Simulation summary

Formula; System; Theory; Remark; Transition level above valence band of amorphous InGaZnO4 (+3/+2) [eV]
V_O–N complex near the a-Al2O3/a-InGaZnO4 interface; 1.6 Å into the amorphous InGaZnO4 from interface 2; HISS; "one site in one model; one charge is only metastable; the glass itself may hold the carrier; includes a wider rearrangement of the stack; an unsure charge correction; the same calculation in HSE06 missed its lab check"; 3.85